Computed values

Within DFT (r2SCAN), OScZn [I4/mmm, tetragonal] is found to have a V/N of 14.7 Å^3/atom.
HfO6W2 [P-31m, trigonal] was studied in DFT (r2SCAN), where its V/N equals 11.5 Å^3/atom.
Within DFT (r2SCAN), Ge2W3 [P6_3/mmc, hexagonal] is found to have a volumetric mass density of 14.70 g/cm3, an E_compound − E_competing phases of 299 meV atom⁻¹, a cohesive energy of the solid of 6.03 eV/atom and a density of states at the Fermi energy of 0.36 per eV per atom.
As2Ga2Zn [P3m1, trigonal] was studied in r²SCAN+rVV10, where its volumetric mass density equals 5.54 g/cm3, its E_compound − E_competing phases equals 28 meV atom⁻¹ and its cohesive energy of the solid equals 3.10 eV/atom.